Task: estimate the vdW-DF2 result for a Sn substitutional on Ga in Sr<sub>2</sub>Ni<sub>9</sub>Ga (Cmmm, orthorhombic) (site fraction 1/4) (remark: doubtful: it includes the strain energy of another functional's geometry).
Answer: substitution energy 0.53 eV

Q: What does TM give for a Rh substitutional on Co (12-fold site) in CrCo<sub>5</sub>As (P4/mmm, tetragonal) (site fraction 1/20) (remark: doubtful: it includes the strain energy of another functional's geometry)?
A: The substitution energy is 0.08 eV.

Q: What does r2SCAN give for a Se substitutional on Te in PdTe (R-3m, rhombohedral) (site fraction 1/14) (remark: doubtful: it includes the strain energy of another functional's geometry)?
A: The substitution energy is 0.15 eV.

Q: What does PBEsol give for a Cd substitutional on In (site 1 of 3) in In<sub>3</sub>Ga<sub>3</sub>P<sub>2</sub>Sb<sub>4</sub> (Cm, monoclinic) (site fraction 1/9)?
A: The substitution energy is 0.31 eV.

Q: What does r2SCAN give for a Cu substitutional on Cd in CdIn<sub>2</sub>O<sub>4</sub> (I4<sub>1</sub>/amd, tetragonal) (site fraction 1/4)?
A: The substitution energy is 2.37 eV.

Q: What does vdW-DF2 give for Ga substituting for Co in Ru2Ir9Co (P4/mmm) (1 in 4) (remark: doubtful: it includes the strain energy of another functional's geometry)?
A: The substitution energy is -0.25 eV.

Q: What does LDA give for Hf at a substitutional site in gamma-Ni (site fraction 1/27) (remark: doubtful: it includes the strain energy of another functional's geometry)?
A: The substitution energy is -1.46 eV.

Q: What does r2SCAN give for a Nb substitutional on Y in YB<sub>6</sub> (Pm-3m, cubic) (site fraction 1/8) (remark: doubtful)?
A: The substitution energy is 4.14 eV.

Task: estimate the PBEsol result for a Zr substitutional on Hf in Hf<sub>2</sub>TiTaN (P4/mmm, tetragonal) (site fraction 1/12).
Answer: substitution energy 0.02 eV

Q: What does HSE06 give for a Ta substitutional on Li in ilmenite LiNbO<sub>3</sub> (site fraction 1/8) (remark: doubtful: it includes the strain energy of another functional's geometry)?
A: The substitution energy is 2.27 eV.

Q: What does r2SCAN give for a Si substitutional on Al (next to 2 Al, 4 B and 8 Fe) in Fe<sub>4</sub>Al<sub>3</sub>B<sub>2</sub> (P4/mmm, tetragonal) (site fraction 1/12)?
A: The substitution energy is 0.17 eV.

Q: What does HSE06 give for a Cu substitutional on Ir in Ca<sub>3</sub>Ir<sub>4</sub>Si<sub>4</sub> (I-42m, tetragonal) (site fraction 1/12)?
A: The substitution energy is 1.41 eV.

Q: What does r2SCAN+SOC give for Mg substituting for Ga (site 1 of 3) in Ga3Al5N7As (Cm) (1 in 6) (remark: doubtful: it includes the strain energy of another functional's geometry)?
A: The substitution energy is -0.84 eV.

Task: estimate the r2SCAN result for a Hf substitutional on Ti in TiMo<sub>2</sub> (I4/mmm, tetragonal) (site fraction 1/9).
Answer: substitution energy 0.26 eV

Task: estimate the vdW-DF2 result for a Ta substitutional on Mo in majindeite (Mg<sub>2</sub>Mo<sub>3</sub>O<sub>8</sub>) (site fraction 1/6) (remark: doubtful: it includes the strain energy of another functional's geometry).
Answer: substitution energy -1.74 eV

Task: estimate the HSE06 result for a Cd substitutional on Ga in Zn<sub>2</sub>GaNO<sub>2</sub> (Cmc2<sub>1</sub>, orthorhombic) (site fraction 1/6) (remark: doubtful: it includes the strain energy of another functional's geometry).
Answer: substitution energy 4.34 eV

Q: What does r2SCAN give for an Y substitutional on Sr in layered perovskite Sr<sub>2</sub>RuO<sub>4</sub> (I4/mmm, tetragonal) (site fraction 1/10)?
A: The substitution energy is -1.53 eV.

Q: What does PET-OMat-S (machine-learned potential) give for an In substitutional on Zn in Ba<sub>3</sub>Zn<sub>2</sub>P<sub>4</sub> (C2/m, monoclinic) (site fraction 1/8)?
A: The substitution energy is 0.53 eV.

Q: What does PBEsol give for an As substitutional on N in Hf<sub>3</sub>ZrCN<sub>3</sub> (Pm-3m, cubic) (site fraction 1/12)?
A: The substitution energy is 5.25 eV.

Task: estimate the PET-OMat-S (machine-learned potential) result for a Ga substitutional on Zn (site 1 of 5) in MgZn<sub>5</sub>SeTe<sub>5</sub> (P1, triclinic) (site fraction 1/10).
Answer: substitution energy 0.89 eV

Q: What does PET-OMat-S (machine-learned potential) give for a Si substitutional on In in Au<sub>5</sub>InGe (P4/mmm, tetragonal) (site fraction 1/4)?
A: The substitution energy is 0.82 eV.

Task: estimate the HSE06 result for Pd substituting for Pt in Hf5Co2Pt (Fmmm) (1 in 4).
Answer: substitution energy 1.27 eV

Q: What does PET-OMat-S (machine-learned potential) give for a W substitutional on Ti in TiTa<sub>2</sub>Nb<sub>5</sub>C<sub>4</sub> (P3m1, trigonal) (site fraction 1/4)?
A: The substitution energy is 0.37 eV.

Q: What does r2SCAN give for a C substitutional on N in V<sub>3</sub>Ga<sub>2</sub>N (P4<sub>1</sub>32, cubic) (site fraction 1/4)?
A: The substitution energy is 1.21 eV.

Q: What does r2SCAN give for Se substituting for Te (site 6 of 6) in Cd2ZnTe3 (P1) (1 in 12)?
A: The substitution energy is -0.37 eV.

Task: estimate the SevenNet-l3i5 (machine-learned potential) result for a Nb substitutional on vanadium in VMoPtNi (Pmmm, orthorhombic) (site fraction 1/8).
Answer: substitution energy -0.13 eV

Q: What does HSE06 give for a Ni substitutional on Co in Y<sub>2</sub>CoPtC (P4/mmm, tetragonal) (site fraction 1/6) (remark: doubtful: it includes the strain energy of another functional's geometry)?
A: The substitution energy is -0.66 eV.

Q: What does HSE06 give for Al substituting for Ti in TiS2 (I41/amd) (1 in 8) (remark: doubtful: it includes the strain energy of another functional's geometry)?
A: The substitution energy is 2.22 eV.

Q: What does PBEsol give for a P substitutional on Ga (6-fold site) in Ca<sub>2</sub>Ga<sub>2</sub>O<sub>5</sub> (Ima2, orthorhombic) (site fraction 1/8)?
A: The substitution energy is 2.45 eV.

Task: estimate the MACE-MPA-0+D3(BJ) (machine-learned potential) result for a Pb substitutional on Sb in SbAs<sub>3</sub>Te<sub>6</sub> (P2<sub>1</sub>/m, monoclinic) (site fraction 1/4).
Answer: substitution energy -0.34 eV

Q: What does PET-OMAD-S (machine-learned potential) give for an In substitutional on Sn (site 3 of 3) in Ru<sub>5</sub>Sn<sub>7</sub> (I4mm, tetragonal) (site fraction 1/21)?
A: The substitution energy is 0.46 eV.

Q: What does PBEsol give for a vanadium substitutional on Sn in IrSn<sub>2</sub> (Fm-3m, cubic) (site fraction 1/16) (remark: doubtful)?
A: The substitution energy is 0.16 eV.